Simulation summary

At the GGA-PBEsol level, VSi3 in #223 shows a ΔHf of -0.06 eV per atom.

According to MACE-MPA-0 (machine-learned potential), Ga2AlC2 in #139 (remark: doubtful: it relaxed to a cell whose proportions differ from the given one's by over 8%) has an atomic volume of 12.8 A^3/atom.